* LaBiRuAlO6 (space group R3), at p = 12 GPa: r²SCAN+D3(BJ) mean atomic volume 10.9 A^3/atom
* YZrSn4 (space group F-43m): r2SCAN lowest optical phonon frequency at Γ (imaginary shown as negative) -65.30 cm^-1
* Ga5AgS8 (space group F-43m), in the unit cell of Sc5AgS8: HSE06 calculated Eg^dir 0.636 eV
* La2CaAl (space group P4mm): HSE06 mean atomic volume 33.6 A^3/atom
* Na2YBiTe4 (space group P2/m), (100) in-plane biaxial strain of +1%: PBEsol (remark: without LO-TO splitting) highest Γ-point phonon frequency 169 cm^-1
* Zr2SSeTe2 (space group P3m1), -1% strain applied along the [11-20] axis: r²SCAN+D3(BJ) mean ε_trans 0.215 %
* Ta3Co3Rh2 (space group Amm2): r²SCAN+rVV10 mean atomic volume 13.7 A^3/atom
* LaPtZn (space group P63/mmc): PBEsol lowest optical phonon frequency at Γ (imaginary shown as negative) 62.04 cm^-1